MoN (No. 62); r²SCAN; ⟨q_Bader⟩ (Mo): 1.46 e; ⟨q_Bader⟩ (N): -1.46 e
molybdenum-doped tetragonal HfO2 (P42/nmc), 12.5% of cation sites occupied by Mo, with compensating vacancies on 6.25% of cation sites, stress-free, one quasi-random Hf26Mo4O64 cell; r2SCAN+rVV10 (remark: the tetragonal cell is distorted, and is tetragonal only on average); mean atomic charge of Mo from Bader analysis: 2.85 e; mean atomic charge of Hf from Bader analysis: 2.74 e; mean atomic charge of O from Bader analysis: -1.29 e